monoclinic intermetallic Ni3Rh8 [No. 12] / r2SCAN meta-GGA / bulk modulus B0 248 GPa